Relaxed structures from a DFT study of Ru on Si's site at the Lomer edge dislocation in Si (Fd-3m)

They can include metastable forms and reference structures, such as a clean host or a free molecule. Learned potentials proposed many of the starting structures, and made any amorphous part.

The defect in the dipole's cell (RuSi559), relaxed in r2SCAN:
560
Lattice="19.118 -19.3038 -1.9265 19.1181 19.3038 1.9234 0 0 15.3992" pbc="T T T"
Si 19.198 -17.248 -0.002
Si 21.215 -15.866 -0.002
Si 17.39 -15.841 -0.002
Si 15.895 -11.678 -0.001
Si 19.628 -11.739 -0.002
Si 23.469 -11.732 -0.002
Si 12.12 -11.564 -0.008
Si 25.449 -10.367 -0.002
Si 10.194 -10.294 -0.005
Si 14.045 -10.299 -0.005
Si 17.783 -10.317 -0.001
Si 21.551 -10.345 -0.002
Si 8.273 -6.473 -0.001
Si 12.114 -6.472 -0.001
Si 15.826 -6.309 -0.001
Si 19.53 -6.193 -0.002
Si 23.397 -6.164 -0.003
Si 27.351 -6.031 -0.003
Si 31.274 -6.032 -0.003
Si 10.193 -5.238 -0.001
Si 6.49 -5.023 0
Si 13.897 -5.023 -0.001
Si 17.578 -4.815 -0.001
Si 21.394 -4.805 -0.002
Si 25.288 -4.736 -0.003
Si 33.336 -4.736 -0.003
Si 29.312 -4.567 -0.003
Si 9.003 -1.244 -0.001
Si 11.385 -1.245 0
Si 5.41 -0.766 0
Si 14.976 -0.765 -0.002
Si 1.539 -0.709 0
Si 18.849 -0.709 -0.001
Si 22.723 -0.665 -0.002
Si 35.902 -0.665 -0.003
Si 26.662 -0.537 0
Si 31.963 -0.536 0
Si 18.848 -18.592 1.924
Si 17.579 -14.485 1.923
Si 21.394 -14.495 1.923
Si 19.531 -13.106 1.923
Si 23.395 -13.135 1.922
Si 15.826 -12.991 1.923
Si 10.194 -9.014 1.922
Si 14.046 -9.013 1.921
Si 17.783 -8.982 1.924
Si 21.551 -8.954 1.923
Si 25.449 -8.932 1.922
Si 29.312 -8.924 1.922
Si 8.263 -7.748 1.924
Si 12.124 -7.748 1.923
Si 15.891 -7.625 1.923
Si 19.627 -7.56 1.923
Si 23.469 -7.567 1.922
Si 27.375 -7.48 1.922
Si 10.193 -3.993 1.924
Si 6.583 -3.722 1.925
Si 13.805 -3.722 1.924
Si 17.388 -3.46 1.924
Si 21.216 -3.434 1.923
Si 25.163 -3.338 1.922
Si 33.462 -3.339 1.922
Si 29.313 -3.108 1.923
Si 8.505 -2.477 1.924
Si 11.882 -2.478 1.924
Si 4.986 -2.099 1.925
Si 15.401 -2.098 1.923
Si 19.197 -2.053 1.924
Si 23.056 -2.018 1.923
Si 35.568 -2.018 1.922
Si 27.059 -1.892 1.924
Si 31.566 -1.892 1.924
Si 7.938 1.895 1.924
Si 12.448 1.895 1.924
Si 3.937 2.022 1.925
Si 16.45 2.022 1.924
Si 20.308 2.055 1.923
Si 24.104 2.101 1.924
Si 34.521 2.102 1.923
Si 27.625 2.486 1.925
Si 30.999 2.486 1.926
Si 10.193 3.111 1.924
Si 6.043 3.343 1.924
Si 14.343 3.343 1.924
Si 18.29 3.438 1.924
Si 22.117 3.463 1.923
Si 25.699 3.724 1.922
Si 32.924 3.724 1.922
Si 29.312 4.002 1.923
Si 8.257 7.485 1.924
Si 12.13 7.485 1.924
Si 16.037 7.571 1.924
Si 19.879 7.564 1.923
Si 23.611 7.626 1.924
Si 27.387 7.739 1.915
Si 10.194 8.929 1.924
Si 14.057 8.936 1.924
Si 17.955 8.958 1.924
Si 21.722 8.987 1.924
Si 25.461 9.005 1.919
Si 23.68 12.995 1.924
Si 16.109 13.139 1.924
Si 19.975 13.11 1.924
Si 18.111 14.499 1.924
Si 21.927 14.488 1.924
Si 19.198 -17.248 3.848
Si 21.215 -15.866 3.848
Si 17.389 -15.841 3.848
Si 15.893 -11.68 3.849
Si 19.628 -11.739 3.848
Si 23.469 -11.732 3.847
Si 12.125 -11.557 3.849
Si 25.449 -10.367 3.847
Si 10.194 -10.293 3.849
Si 14.049 -10.294 3.849
Si 17.783 -10.318 3.848
Si 21.551 -10.345 3.847
Si 8.273 -6.474 3.849
Si 12.114 -6.473 3.848
Si 15.823 -6.313 3.849
Si 19.53 -6.193 3.848
Si 23.396 -6.164 3.847
Si 27.35 -6.033 3.847
Si 31.274 -6.033 3.847
Si 10.193 -5.239 3.849
Si 6.491 -5.024 3.849
Si 13.897 -5.024 3.849
Si 17.576 -4.817 3.848
Si 21.394 -4.805 3.848
Si 25.288 -4.736 3.847
Si 33.336 -4.737 3.848
Si 29.312 -4.569 3.848
Si 9.003 -1.244 3.849
Si 11.385 -1.245 3.849
Si 5.41 -0.765 3.85
Si 14.976 -0.765 3.848
Si 1.539 -0.709 3.85
Si 18.849 -0.709 3.848
Si 22.722 -0.665 3.848
Si 35.902 -0.665 3.847
Si 26.666 -0.541 3.847
Si 31.96 -0.54 3.847
Si 7.545 0.545 3.849
Si 12.841 0.545 3.849
Si 3.603 0.668 3.85
Si 16.784 0.669 3.848
Si 20.657 0.712 3.848
Si 24.53 0.768 3.848
Si 34.095 0.768 3.847
Si 28.121 1.251 3.846
Si 30.503 1.25 3.847
Si 10.194 4.573 3.849
Si 6.169 4.742 3.849
Si 14.218 4.741 3.849
Si 18.111 4.808 3.849
Si 21.928 4.818 3.848
Si 25.607 5.025 3.847
Si 33.016 5.025 3.847
Si 8.232 6.037 3.849
Si 12.156 6.036 3.849
Si 16.109 6.168 3.849
Si 19.975 6.197 3.849
Si 23.68 6.312 3.847
Si 27.392 6.473 3.845
Si 31.232 6.473 3.845
Si 17.955 10.349 3.849
Si 21.723 10.322 3.848
Si 25.459 10.29 3.845
Si 14.057 10.372 3.849
Si 16.037 11.736 3.849
Si 19.878 11.743 3.849
Si 23.615 11.679 3.846
Si 12.13 11.823 3.849
Si 22.117 15.844 3.849
Si 18.29 15.87 3.849
Si 20.308 17.251 3.849
Si 29.312 5.241 3.854
Si 18.849 -18.592 5.773
Si 17.579 -14.485 5.773
Si 21.394 -14.495 5.773
Si 19.531 -13.106 5.773
Si 23.395 -13.135 5.772
Si 15.826 -12.991 5.774
Si 10.194 -9.014 5.775
Si 14.046 -9.013 5.776
Si 17.783 -8.982 5.773
Si 21.551 -8.954 5.772
Si 25.449 -8.932 5.772
Si 29.312 -8.925 5.772
Si 8.263 -7.748 5.775
Si 12.125 -7.748 5.774
Si 15.891 -7.625 5.775
Si 19.627 -7.56 5.773
Si 23.469 -7.567 5.772
Si 27.375 -7.481 5.772
Si 10.193 -3.993 5.774
Si 6.583 -3.722 5.774
Si 13.805 -3.722 5.773
Si 17.388 -3.46 5.772
Si 21.215 -3.435 5.773
Si 25.163 -3.338 5.772
Si 33.462 -3.339 5.772
Si 29.313 -3.107 5.772
Si 8.505 -2.478 5.773
Si 11.882 -2.478 5.774
Si 4.986 -2.099 5.774
Si 15.401 -2.098 5.773
Si 19.197 -2.053 5.773
Si 23.056 -2.019 5.773
Si 35.568 -2.018 5.772
Si 27.058 -1.891 5.772
Si 31.566 -1.891 5.772
Si 7.938 1.895 5.774
Si 12.448 1.895 5.774
Si 3.937 2.022 5.774
Si 16.45 2.022 5.773
Si 20.308 2.055 5.773
Si 24.105 2.101 5.773
Si 34.52 2.102 5.772
Si 27.622 2.481 5.772
Si 31.002 2.48 5.773
Si 10.193 3.111 5.774
Si 6.043 3.343 5.774
Si 14.343 3.343 5.774
Si 18.291 3.438 5.774
Si 22.117 3.462 5.773
Si 25.701 3.725 5.773
Si 32.923 3.725 5.772
Si 29.312 3.992 5.773
Si 8.257 7.485 5.774
Si 12.13 7.485 5.774
Si 16.037 7.571 5.774
Si 19.878 7.564 5.773
Si 23.612 7.624 5.773
Si 27.381 7.747 5.772
Si 10.194 8.928 5.774
Si 14.057 8.936 5.774
Si 17.955 8.958 5.774
Si 21.723 8.986 5.773
Si 25.457 9.01 5.773
Si 23.682 12.991 5.772
Si 16.11 13.139 5.774
Si 19.975 13.11 5.773
Si 18.111 14.499 5.774
Si 21.929 14.486 5.773
Si 19.198 -17.249 7.698
Si 21.215 -15.866 7.698
Si 17.39 -15.841 7.698
Si 15.895 -11.678 7.698
Si 19.627 -11.739 7.698
Si 23.469 -11.732 7.697
Si 12.12 -11.564 7.705
Si 25.449 -10.367 7.697
Si 10.194 -10.294 7.702
Si 14.045 -10.299 7.702
Si 17.783 -10.317 7.698
Si 21.551 -10.345 7.697
Si 8.273 -6.473 7.699
Si 12.114 -6.472 7.699
Si 15.826 -6.309 7.698
Si 19.53 -6.193 7.698
Si 23.397 -6.164 7.697
Si 27.35 -6.033 7.697
Si 31.274 -6.033 7.697
Si 10.193 -5.238 7.699
Si 6.49 -5.023 7.699
Si 13.897 -5.023 7.698
Si 17.577 -4.815 7.697
Si 21.394 -4.805 7.698
Si 25.288 -4.737 7.697
Si 33.336 -4.737 7.697
Si 29.312 -4.569 7.697
Si 9.003 -1.244 7.698
Si 11.385 -1.245 7.699
Si 5.41 -0.766 7.699
Si 14.976 -0.765 7.698
Si 1.539 -0.709 7.699
Si 18.848 -0.709 7.698
Si 22.722 -0.666 7.698
Si 35.902 -0.665 7.696
Si 26.666 -0.541 7.698
Si 31.96 -0.541 7.698
Si 7.545 0.545 7.699
Si 12.841 0.545 7.699
Si 3.603 0.668 7.699
Si 16.784 0.668 7.698
Si 20.657 0.712 7.698
Si 24.53 0.768 7.698
Si 34.095 0.768 7.696
Si 28.121 1.251 7.698
Si 30.503 1.25 7.698
Si 10.194 4.573 7.699
Si 6.169 4.742 7.699
Si 14.218 4.741 7.699
Si 18.111 4.808 7.699
Si 21.928 4.818 7.698
Si 25.607 5.025 7.698
Si 33.016 5.025 7.698
Si 29.312 5.241 7.693
Si 8.232 6.037 7.699
Si 12.156 6.036 7.699
Si 16.109 6.168 7.699
Si 19.975 6.197 7.698
Si 23.679 6.313 7.698
Si 27.392 6.473 7.699
Si 31.232 6.473 7.699
Si 17.955 10.349 7.699
Si 21.723 10.322 7.697
Si 25.459 10.29 7.7
Si 14.057 10.371 7.699
Si 16.037 11.736 7.699
Si 19.878 11.743 7.698
Si 23.615 11.679 7.699
Si 12.131 11.823 7.699
Si 22.117 15.843 7.697
Si 18.291 15.869 7.699
Si 20.308 17.251 7.697
Si 18.848 -18.592 9.623
Si 17.58 -14.485 9.623
Si 21.395 -14.496 9.623
Si 19.532 -13.107 9.623
Si 23.396 -13.135 9.622
Si 15.83 -12.989 9.622
Si 10.194 -9.012 9.625
Si 14.05 -9.009 9.623
Si 17.783 -8.982 9.623
Si 21.552 -8.954 9.622
Si 25.449 -8.932 9.622
Si 29.312 -8.924 9.622
Si 8.262 -7.747 9.624
Si 12.125 -7.747 9.624
Si 15.893 -7.622 9.622
Si 19.627 -7.56 9.623
Si 23.469 -7.567 9.622
Si 27.376 -7.48 9.622
Si 10.193 -3.992 9.624
Si 6.583 -3.722 9.624
Si 13.805 -3.722 9.623
Si 17.388 -3.459 9.623
Si 21.216 -3.434 9.622
Si 25.163 -3.338 9.622
Si 33.462 -3.339 9.622
Si 29.313 -3.108 9.622
Si 8.505 -2.477 9.623
Si 11.882 -2.478 9.624
Si 4.986 -2.099 9.624
Si 15.401 -2.098 9.623
Si 19.198 -2.052 9.623
Si 23.056 -2.018 9.623
Si 35.568 -2.018 9.622
Si 27.059 -1.892 9.621
Si 31.566 -1.892 9.621
Si 7.938 1.895 9.624
Si 12.448 1.895 9.624
Si 3.938 2.022 9.624
Si 16.45 2.022 9.623
Si 20.308 2.055 9.623
Si 24.104 2.101 9.622
Si 34.521 2.102 9.621
Si 27.625 2.487 9.619
Si 30.999 2.486 9.619
Si 10.193 3.111 9.624
Si 6.043 3.343 9.624
Si 14.343 3.343 9.624
Si 18.29 3.438 9.624
Si 22.117 3.463 9.623
Si 25.699 3.725 9.623
Si 32.925 3.724 9.622
Si 29.312 4.002 9.624
Si 8.257 7.485 9.624
Si 12.13 7.485 9.624
Si 16.037 7.571 9.624
Si 19.879 7.564 9.623
Si 23.611 7.626 9.622
Si 27.386 7.74 9.629
Si 10.194 8.928 9.624
Si 14.057 8.936 9.624
Si 17.955 8.958 9.624
Si 21.722 8.987 9.622
Si 25.46 9.005 9.627
Si 23.68 12.995 9.622
Si 16.11 13.139 9.624
Si 19.975 13.11 9.623
Si 18.111 14.499 9.623
Si 21.927 14.488 9.623
Si 19.194 -17.247 11.548
Si 21.214 -15.866 11.547
Si 17.384 -15.84 11.548
Si 15.894 -11.678 11.548
Si 19.628 -11.739 11.547
Si 23.469 -11.732 11.547
Si 12.128 -11.553 11.548
Si 25.449 -10.367 11.547
Si 10.194 -10.294 11.548
Si 14.05 -10.291 11.548
Si 17.783 -10.318 11.548
Si 21.551 -10.345 11.547
Si 8.273 -6.472 11.549
Si 12.115 -6.472 11.548
Si 15.825 -6.31 11.548
Si 19.53 -6.193 11.547
Si 23.397 -6.164 11.547
Si 27.351 -6.031 11.547
Si 31.274 -6.032 11.547
Si 10.193 -5.238 11.549
Si 6.49 -5.023 11.549
Si 13.898 -5.023 11.548
Si 17.577 -4.816 11.548
Si 21.394 -4.805 11.547
Si 25.289 -4.736 11.548
Si 33.336 -4.736 11.548
Si 29.312 -4.567 11.548
Si 9.003 -1.244 11.548
Si 11.385 -1.245 11.549
Si 5.41 -0.765 11.549
Si 14.976 -0.765 11.548
Si 1.539 -0.709 11.55
Si 18.849 -0.709 11.548
Si 22.723 -0.665 11.548
Si 35.902 -0.665 11.547
Si 26.662 -0.537 11.545
Si 31.963 -0.536 11.545
Si 7.545 0.545 11.549
Si 12.841 0.545 11.548
Si 3.603 0.668 11.549
Si 16.784 0.669 11.548
Si 20.658 0.712 11.548
Si 24.529 0.769 11.547
Si 34.096 0.77 11.546
Si 28.12 1.258 11.541
Si 30.503 1.257 11.541
Si 10.194 4.573 11.549
Si 6.17 4.741 11.549
Si 14.218 4.741 11.549
Si 18.111 4.808 11.549
Si 21.926 4.818 11.549
Si 25.6 5.029 11.543
Si 33.023 5.029 11.543
Si 8.232 6.037 11.549
Si 12.155 6.036 11.549
Si 16.109 6.168 11.549
Si 19.974 6.197 11.549
Si 23.675 6.315 11.546
Si 17.954 10.349 11.549
Si 21.722 10.322 11.548
Si 25.456 10.295 11.547
Si 14.057 10.372 11.549
Si 16.036 11.736 11.549
Si 19.878 11.743 11.548
Si 23.612 11.682 11.546
Si 12.13 11.823 11.549
Si 22.117 15.844 11.548
Si 18.29 15.87 11.548
Si 20.308 17.252 11.548
Si 29.312 5.217 11.576
Si 27.393 6.462 11.562
Si 31.232 6.462 11.562
Si 18.848 -18.592 13.473
Si 17.58 -14.485 13.472
Si 21.395 -14.496 13.472
Si 19.532 -13.107 13.472
Si 23.396 -13.135 13.472
Si 15.83 -12.989 13.474
Si 10.194 -9.012 13.472
Si 14.05 -9.009 13.473
Si 17.783 -8.982 13.473
Si 21.551 -8.954 13.472
Si 25.449 -8.932 13.472
Si 29.312 -8.924 13.472
Si 8.262 -7.747 13.474
Si 12.126 -7.747 13.473
Si 15.893 -7.622 13.474
Si 19.627 -7.56 13.472
Si 23.469 -7.567 13.472
Si 27.375 -7.48 13.472
Si 10.193 -3.992 13.474
Si 6.583 -3.722 13.474
Si 13.805 -3.722 13.473
Si 17.388 -3.459 13.473
Si 21.216 -3.434 13.472
Si 25.164 -3.336 13.472
Si 33.46 -3.337 13.472
Si 29.312 -3.103 13.472
Si 8.505 -2.477 13.473
Si 11.882 -2.478 13.474
Si 4.986 -2.099 13.474
Si 15.401 -2.098 13.473
Si 19.197 -2.052 13.473
Si 23.056 -2.018 13.472
Si 35.568 -2.018 13.472
Si 27.057 -1.885 13.472
Si 31.567 -1.885 13.472
Si 7.938 1.895 13.474
Si 12.449 1.895 13.473
Si 3.937 2.022 13.474
Si 16.451 2.022 13.473
Si 20.313 2.056 13.473
Si 24.116 2.102 13.473
Si 34.51 2.102 13.471
Si 27.616 2.486 13.472
Si 31.009 2.483 13.472
Si 10.193 3.111 13.474
Si 6.043 3.343 13.474
Si 14.344 3.343 13.474
Si 18.292 3.438 13.473
Si 22.123 3.463 13.473
Si 25.702 3.745 13.472
Si 32.922 3.744 13.472
Ru 29.314 3.954 13.473
Si 8.257 7.485 13.474
Si 12.13 7.485 13.474
Si 16.036 7.571 13.474
Si 19.878 7.565 13.473
Si 23.612 7.626 13.472
Si 27.378 7.751 13.472
Si 10.194 8.929 13.474
Si 14.056 8.936 13.474
Si 17.954 8.958 13.474
Si 21.723 8.986 13.473
Si 25.456 9.013 13.472
Si 23.681 12.994 13.472
Si 16.109 13.139 13.474
Si 19.975 13.11 13.473
Si 18.111 14.499 13.473
Si 21.928 14.487 13.473
Si 7.545 0.545 15.399
Si 12.841 0.545 15.398
Si 3.603 0.668 15.399
Si 16.784 0.669 15.398
Si 20.658 0.712 15.398
Si 24.529 0.769 15.398
Si 34.096 0.77 15.397
Si 28.12 1.258 15.402
Si 30.503 1.257 15.403
Si 10.194 4.573 15.399
Si 6.17 4.742 15.398
Si 14.218 4.741 15.398
Si 18.111 4.808 15.398
Si 21.926 4.818 15.397
Si 25.6 5.029 15.401
Si 33.023 5.029 15.401
Si 29.312 5.217 15.37
Si 8.232 6.037 15.398
Si 12.155 6.036 15.398
Si 16.109 6.168 15.398
Si 19.974 6.196 15.397
Si 23.675 6.315 15.399
Si 27.392 6.462 15.381
Si 31.232 6.462 15.381
Si 17.954 10.349 15.399
Si 21.722 10.322 15.398
Si 25.456 10.295 15.398
Si 14.057 10.372 15.399
Si 16.036 11.736 15.399
Si 19.878 11.743 15.398
Si 23.612 11.682 15.398
Si 12.13 11.824 15.399
Si 22.117 15.844 15.398
Si 18.29 15.87 15.398
Si 20.308 17.251 15.398
